compound & symmetry & case & functional & result \\
\hline
MoSiAs & P4/nmm & Sb$_{\mathrm{Si}}$, site fraction 1/8 & r2SCAN & unit-cell parameter a 3.530 angstrom; c 7.653 angstrom; average of the 8 shortest interatomic distances from the doping site 2.669 angstrom; change in cell volume per atom 3.240 % \\
(100) hafnium titanate surface & C2/m & 18.3 Å thick film & B3LYP & electron affinity χ 2.80 eV \\
SrAg$_2$ & Imma & La$_{\mathrm{Sr}}$, x_La = 12.5% & r2SCAN & N(E) within ~0.4 eV of E$_F$ 0.435 states/eV per atom \\
(010) disilicon dinitride oxide surface & Cmc2$_1$ & 5.5 Å thick film & PBE & E$_{vac}$ − E$_{VBM}$ 6.37 eV \\
W$_2$SeTe$_3$ & Pmm2 & - & rev-vdW-DF2 & formation energy from the elements -0.16 eV/atom \\
Y$_4$Hf$_2$TiSnO$_{14}$ & C2/m & - & LDA & hole eff. mass (directional harmonic avg.) 1.075 m_0 \\
Cu$_2$AlBSe$_4$ & I-4 & - & LDA & ρ 5.410 g/cc; average nearest-neighbor distance ⟨d$_{NN}$⟩ 2.182 angstrom; unit-cell parameter a 5.330 angstrom; c 10.39 angstrom; average distance from B to its 4 nearest neighbors 2.068 angstrom; average distance from Al to its 4 nearest neighbors 2.388 angstrom \\
CsKTeCl6 & F-43m & neutral Cs vacancy, 36-atom cell & PBE & highest spin moment of any atom 0.031 μB \\